At the r2SCAN+rVV10 level, Cs2LaTa6O3Br15 (P-31c) shows a conduction-band effective mass of 3.40 m₀. According to r²SCAN, rhombohedral Ba₂Pd₇ (#166) has an ωp of 2.53 eV, a vF,rms of 2.67 ×10⁵ m/s, a ρ·λ of 25.7 ×10⁻¹⁶ Ω m², a minimum plasma frequency of 2.21 eV, a maximum plasma frequency of 2.67 eV and a figure of merit ρλ along the optimal transport axis of 23.5 ×10⁻¹⁶ Ω m². According to r2SCAN+U, monoclinic LiFe(SeO₄)₂ (#12) has an electron effective mass along a of 4.8 m₀ and an electron effective mass along [010] of 10 m₀. At the r²SCAN level, orthorhombic TiTaB (#63) shows an interband contribution to ε2 at 3 eV of 16 and an interband contribution to ε2 at 5 eV of 11. At the r²SCAN level, orthorhombic Mg₂Ir₂Al (#71) shows a free-carrier plasma energy without interband screening of 4.47 eV, a smallest principal value of unscreened ħω_p of 3.58 eV, a lowest volume plasmon energy Ep of 18.52 eV, a quasi-static Q_LSPR (−ε1/ε2) at 633 nm of 0.08, an absorptance averaged over the solar spectrum in the opaque limit of 44 % and a daylight transmittance of a 10 nm film of 26 %. At the r²SCAN level, monoclinic Y₂ScIn (#11) shows an enthalpy of formation of -0.33 eV atom⁻¹. At the r²SCAN level, tetragonal Ca₂AuZn₄Si₃ (#115) shows a CIELAB lightness L* of 73, a color coordinate a* of -1, a color parameter b* of -7 and a CIELAB chroma C* of 7. At the r²SCAN level, orthorhombic Ba₅AlRh₂O₁₁ (#62) shows a ⟨q_Bader⟩(Ba) of 1.59 e, a ⟨q_Bader⟩(Al) of 2.54 e, a ⟨q_Bader⟩(Rh) of 1.65 e and a ⟨q_Bader⟩(O) of -1.25 e. According to r²SCAN, tetragonal VWRhIr (#119) has an enthalpy of formation of -0.36 eV atom⁻¹. According to r2SCAN+U+rVV10, monoclinic CuPtCl₅ (#15) has an absorptance averaged over the solar spectrum in the opaque limit of 74 %, a daylight transmittance of a 10 nm film of 54 %, an energy width ΔE of the hyperbolic window of 0.00 eV and an absorptive part ε2 of the interband dielectric function averaged from 800 to 2500 nm of 4.6. At the r2SCAN+rVV10 level, monoclinic C₁₂H₉CoO₄ (#15) shows a ⟨q_Bader⟩(Co) of 0.81 e, a ⟨q_Bader⟩(H) of 0.21 e, a ⟨q_Bader⟩(C) of 0.19 e and a ⟨q_Bader⟩(O) of -1.25 e. At the r²SCAN level, orthorhombic Mg₃RhPd (#63) shows an interband contribution to ε2 at 0.5 eV of 72, an interband contribution to ε2 at 0.75 eV of 47, an interband contribution to ε2 at 1 eV of 37, an interband contribution to ε2 at 1.25 eV of 27, an interband contribution to ε2 at 1.5 eV of 17 and an interband contribution to ε2 at 2 eV of 14. At the r2SCAN+rVV10 level, tetragonal NiFeTe₂ (#115) shows an ωp of 2.32 eV, a vF,rms of 2.46 ×10⁵ m/s, a ρ·λ of 23.8 ×10⁻¹⁶ Ω m², a minimum plasma frequency of 1.48 eV, a maximum plasma frequency of 2.65 eV and a figure of merit ρλ along the optimal transport axis of 18.6 ×10⁻¹⁶ Ω m². At the r²SCAN level, trigonal ScHf₃Al₈ (#156) shows a volume per atom of 17.3 Å3/atom. According to r²SCAN, monoclinic Sc₂CoSb (#11) has an average Bader volume per Sc atom of 12.1 Å³, an average Bader volume per Co atom of 22.5 Å³ and an average Bader volume per Sb atom of 32.7 Å³. According to r2SCAN+U, rhombohedral Na₂CaMnF₆ (#146) has a net magnetic moment μ of 0.50 μB per atom. At the r²SCAN level, Ti2RhPt9 (P4/mmm) shows an enthalpy of formation of -0.62 eV atom⁻¹. According to r²SCAN, Ta2NiZn3 (P63/mmc) has a DOS(EF) of 0.62 per eV per atom. According to r²SCAN, monoclinic manganese thiogallate has a ⟨q_Bader⟩(Mn) of 1.31 e, a ⟨q_Bader⟩(Ga) of 1.32 e and a ⟨q_Bader⟩(S) of -0.99 e. At the r²SCAN level, orthorhombic HgCdOSe (#29) shows a 11 component of the elastic stiffness tensor in Voigt notation of 74.9 GPa, a 12 component of the elastic stiffness tensor in Voigt notation of 44.9 GPa, a 13 component of the elastic stiffness tensor in Voigt notation of 50.6 GPa, a 22 component of the elastic stiffness tensor in Voigt notation of 80.9 GPa, a 23 component of the elastic stiffness tensor in Voigt notation of 49.7 GPa and a 33 component of the elastic stiffness tensor in Voigt notation of 110 GPa. According to r²SCAN, tetragonal CsSi₂BO₆ (#142) has a NN B–O separation of 1.47 Å, a NN Si–O separation of 1.60 Å and a NN Cs–O separation of 3.16 Å. At the r²SCAN level, cubic RhPdZnSn (#216) shows a CIELAB lightness L* of 69, a color coordinate a* of -1, a color parameter b* of 7 and a CIELAB chroma C* of 7. According to r2SCAN+rVV10, monoclinic Tl₂BiPuS₄ (#10) has a net magnetic moment μ of 0.00 μB per atom. According to r2SCAN shifted to the HSE06 gap, trigonal Rb₃Ac(BO₃)₂ (#164) has a direct optical absorption onset E_onset at 1 μm⁻¹ of 5.58 eV, a calculated absorption onset energy minus bandgap of 1.24 eV, a direct optical absorption onset E_onset at 10 μm⁻¹ of 7.05 eV, a direct absorption coefficient at 589 nm of 0.00 per μm and a η_max of an ideal 0.5 μm thick solar cell (direct transitions only) of 0.0 %.